transition-state theory on HSE06-D3(BJ)//r2SCAN+rVV10 gives the reaction Ru(EtCp)2 → Ru(EtCp)* + EtCp* (Ru(EtCp)2 = bis(ethylcyclopentadienyl)ruthenium) on bare a-Al2O3 (1.11 nm² supercell, gas pressure 10 Pa) (remark: r2SCAN+rVV10 missed its lab check on sticking probabilities; includes a rearrangement of the surface; one patch of a glass that a learned potential made; the product can fall back, so it assumes a further step that takes 1 s; the saddle covers only part of the step) a log10(net TOF / s⁻¹) at 150 °C, without competing reactions of -20.5, a log10(net TOF / s⁻¹) at 250 °C, without competing reactions of -16.4, a log10(net TOF / s⁻¹) at 350 °C, without competing reactions of -14.7 and a log10(net TOF / s⁻¹) at 450 °C, without competing reactions of -14.5.
harmonic transition-state theory on optB88-vdW//rev-vdW-DF2 predicts that the reaction BH3* → BH2* + H* on Rh(211) (remark: the same calculation in rev-vdW-DF2 missed its lab check on barriers) has a log10(kf/s⁻¹) at 200 °C of 12.2, a log10(kf/s⁻¹) at 300 °C of 12.5, a log10(kf/s⁻¹) at 400 °C of 12.7, a common logarithm of the rate constant of the back reaction in s⁻¹ per site, at 300 °C and unit coverages of 8.1 and a log10 of the reactive sticking probability at 300 °C of 0.0.
RPBE ΔSCF on r2SCAN+rVV10 geometries gives a surface Mo atom (bonded to 10 Mo, and to Cl and Al of the adsorbate; level with the adsorbate-free surface's top heavy atom) beside intact adsorbed AlMe2Cl on uncovered (110) face of molybdenum (adsorption density 0.89 nm⁻²) (remark: its lab check passed, but had no case like this; at best metastable, as a reacted form is lower) a Mo 3d5/2 core-level binding energy relative to EF (calibrated against one experimental peak) of 227.69 eV and a molybdenum 3d5/2 core-electron binding energy shift (ΔCEBE) from the same level in the substrate of -0.20 eV.
CCSD(T)//ωB97X-D3(BJ) gives gas-phase CF3O fragmenting into COF2 and atomic fluorine (parent molecule: trifluoromethoxy radical) (remark: not checked against measurements) a bond dissociation energy (BDE) at 0 K of 1.00 eV.
LAK on r2SCAN geometries predicts that an O atom (bonded to 3 In and 1 Ga; 2.78 Å from the defect) at an O vacancy holding two H (charge +2; as one H on metal and a hydroxyl; the missing O was bonded to 3 In and 1 Zn; nearest metals In at 2.0 Å, Zn at 2.1 Å, In at 2.3 Å, In at 2.7 Å and Ga at 3.1 Å) in amorphous 4:2:3 indium-gallium-zinc oxide (remark: such values missed their lab check; a learned potential made the glass) has a C_Q (e²qQ/h) of ¹⁷O of 2.13 MHz.
DFT (r2SCAN) gives an In atom (bonded to 5 O; 2.91 Å from the defect) at an O vacancy holding two H (charge 0; as two H on metals; the missing O was bonded to 2 In and 1 Ga; nearest metals Ga at 1.8 Å, In at 2.3 Å, In at 2.4 Å, Ga at 3.2 Å and Ga at 3.4 Å) in amorphous InGaZnO4 with a low mass density of 5.24 g cm⁻³ (remark: such values missed their lab check, which had only other elements; a learned potential made the glass) a ¹¹⁵In NQCC (C_Q) of 149 MHz and a quadrupolar asymmetry of 0.23.
r2SCAN + a Boltzmann size-effect model gives strontium nickel germanide (SrNi2Ge) (P6_3/mmc) ((0001) single crystal, in-plane transport perpendicular to [11-20], fully diffuse surface scattering (p = 0)) (remark: not checked against measurements; its bulk resistivity comes from a calculation that missed its lab check) a line resistivity at 295 K (5 nm CD, aspect ratio 1) of 16.9 μΩ-cm, a line resistivity at 295 K (10 nm CD, aspect ratio 1) of 12.5 μΩ-cm and a line resistivity at 295 K (20 nm CD, aspect ratio 1) of 10.1 μΩ-cm.
HSE06 (partly with r2SCAN force constants) + T-matrix and Boltzmann transport gives Hf on Ga's site in zinc-blende GaP (F-43m) (charge +1, no free-carrier scattering) (remark: the same calculation in r2SCAN missed its lab check on dopants that give free carriers; the defect's scattering is probably a little low; from a small supercell, whose images affect the defect strongly) a κph (T = 300 K, n_def = 1 × 10¹⁷ cm⁻³) of 112 W/m·K, a κL at 300 K with 1 × 10¹⁸ defects/cm³ of 98.5 W/m·K, a kL (300 K, defect conc. 1e19 cm⁻³) of 65.5 W/m·K, a κph (T = 300 K, N_def = 1 × 10²⁰ cm⁻³) of 32.4 W/m·K and a lattice thermal conductivity κL (300 K, 1e21 defects/cm³) of 12.8 W/m·K.
DFT-LDA gives wurtzite-structure AlN with 8.33% of its cation sites occupied by La ((0001) layer biaxially strained by +1%, one Al44La4N48 quasirandom cell, no configurational averaging) (remark: not checked against measurements) a longitudinal wave velocity along the c axis at constant electric displacement of 9.42 km/s.
r2SCAN+rVV10//rev-vdW-DF2 predicts that the decomposition of surface-bound CH3C(O)N to surface-bound CH3CO and nitrogen adatom on Ni(111) (remark: the same calculation in rev-vdW-DF2 missed its lab check) has an activation energy (Ea) relative to the adsorbed reactant state of 1.18 eV.
r2SCAN molecular dynamics predicts that one impact of a neutral 25 eV Cl atom on clean Si(100) surface with the p(2×2) buckled-dimer reconstruction (incident perpendicular to a 0 K slab, targeted 0.1 Å from the uppermost Si atom, undeflected path passing 0.10 Å from a top Si atom and 1.82 Å from one 1.4 Å below the top, depths positive below and negative above the uppermost host atom) (remark: one trajectory, not a mean) has an instantaneous projectile kinetic energy (t = 0.8 fs) of 25.74 eV, an instantaneous projectile kinetic energy (t = 6.1 fs) of 26.31 eV, an instantaneous projectile kinetic energy (t = 11.3 fs) of 27.56 eV, an instantaneous projectile kinetic energy (t = 16.4 fs) of 27.96 eV, an instantaneous projectile kinetic energy (t = 22.2 fs) of 8.41 eV and an instantaneous projectile kinetic energy (t = 23.3 fs) of 4.24 eV.
DD-RSH-CAM gives Er on Ge's site in zinc-blende GeSi (F-43m) a nearest-neighbor Er-Si distance (charge state +1) of 2.69 Å, a magnitude of the Er displacement from its lattice site for defect charge +1 of 1.06 Å, a nearest-neighbor Er-Si distance (charge state 0) of 2.71 Å, a magnitude of the Er displacement from its lattice site for defect charge 0 of 1.09 Å, a nearest-neighbor Er-Si distance (charge state -1) of 2.74 Å and a magnitude of the Er displacement from its lattice site for defect charge -1 of 1.08 Å.
r2SCAN ΔSCF predicts that the Al_{Ge}–Va_{Ge} complex in diamond-cubic germanium (at the measured lattice, charge -3, atom: Ge with 3 Ge at 2.46 to 2.53 Å and 1 Al at 2.72 Å, 2.2 Å from the defect) (remark: such values missed their lab check; one k-point can split like atoms by about 0.3 eV) has a Ge 2p XPS chemical shift relative to the defect-free host of -1.00 eV, an initial-state contribution to the Ge 2p core-level shift relative to the perfect crystal of -0.96 eV and a core-hole screening component of the germanium 2p XPS chemical shift vs. the defect-free crystal of -0.04 eV.
DFT (r2SCAN) gives Sc segregated to the Σ11 (113)[1-10] symmetric tilt GB in face-centred cubic Ir (dopant on Ir site, 1.17 dopant atoms/nm²) a shortest scandium-iridium distance of 2.75 Å, a QTAIM (Bader) atomic charge of the Sc solute of 1.63 e and an extra boundary-normal displacement of the grains compared with the clean boundary (positive = expansion) of 0.02 Å.
ωB97M-V//ωB97X-D3(BJ) predicts that the gas-phase electron-impact dissociative ionization e + InH2(OH2) → InH2⁺ + H2O + 2e (remark: not checked against measurements) has a thermochemical reaction threshold ΔE(0 K) of 7.01 eV.
PBE0-D3(BJ)//ωB97X-D3(BJ) predicts that the gas-phase dissociative ionization e⁻ + WCl4(OH) → WCl4 + OH⁺ + 2 e⁻ (remark: not checked against measurements) has a thermochemical reaction threshold ΔE(0 K) of 16.41 eV.